Computed values

## GdPd2Ga3 (#191)
HSE06 results
lowest optical phonon frequency at Γ (imaginary shown as negative): 50.51 cm-1

## cobalt(II) telluride (CoTe) (#119)
r2SCAN results
density ρ: 6.972 g/cc
average distance from each atom to its closest neighbor: 2.434 Å
a: 3.969 Å
lattice constant c: 5.641 Å
mean distance between the cobalt site and the 4 closest atoms: 2.434 Å
experimental value: CoTe (B8, P63/mmc): density 8.77 g/cm³